Within LDA, S substituting for As in In4P3As [I212121] (1 in 4) (remark: doubtful: it includes the strain energy of another functional's geometry) is found to have an energy of substitution of -0.2 eV.